DFT results

ZrSn4S8Se2 (P3m1), +1.5% biaxial strain in the (0001) plane / r2SCAN+rVV10 / electron band mass: 0.60 m0
Cu2InAlO4 (No. 12), ε_biax = +1% in the (001) plane, all other strains zero / AM05 / electron band mass: 0.50 m0
Hf5S2Se8 (No. 164) / PBE+D3(BJ) (remark: doubtful: the gap is so narrow that the bands may be inverted) / electron band mass: 0.43 m0
ZrPtGe (F-43m) / GGA-PBE / electron band mass: 1.11 m0